crystal	symmetry	system	method	calculated E<sub>g</sub> [eV]
Y<sub>8</sub>CuAu<sub>5</sub>Zn<sub>2</sub>	I4/mmm, No. 139	-	HSE	0.0
MoCo<sub>2</sub>Pt	I-4m2, No. 119	(1 0 0)-oriented surface, 5.5 Å slab	PBEsol+DMFT	0.0
HfZrAu<sub>2</sub>	P4mm, No. 99	-	GGA-PBEsol	0.0
Y<sub>4</sub>BSe<sub>2</sub>S	Cmmm, No. 65	-	HSE	0.0
Rh<sub>2</sub>CoCu<sub>2</sub>Al<sub>5</sub>	Amm2, No. 38	(0 1 0)-oriented surface, 4.2 Å slab	EV93	0.0
SrYPb<sub>6</sub>	Fm-3m, No. 225	-	HSE	0.0
Ge<sub>6</sub>SnTe<sub>8</sub>	R-3, No. 148	nanosheet, 2L	HSEsol	0.4
Ru<sub>2</sub>CoNi<sub>2</sub>Al<sub>3</sub>	R3m, No. 160	(11-20)-oriented surface, 8.2 Å slab	r2SCAN+rVV10	0.0